Within DFT (PBEsol), Hg2CdZnTe4 (P-42m) is found to have an energy of mixing from ZnHg3Te4 and ZnCd3Te4 in the P-43m structure of 1.806 meV/atom.